Computed values

Within PBEsol on HSE06 geometries, an O vacancy with added Cl (charge +1; 0.6 Å into the orthorhombic Hf0.5Zr0.5O2 from the interface; nearest its centre are Cl at 0.0 Å, Zr at 2.4 Å and Hf at 2.5 Å) in a stack of orthorhombic Hf0.5Zr0.5O2(100) on amorphous SiO2 (remark: atoms' shifts narrowly missed their lab check; one small model of the interface; the alloy is an ordered stand-in) is found to have an initial-state contribution to the defect-induced Zr 3d binding-energy shift of an atom 3.1 Å from the defect's center of 0.22 eV.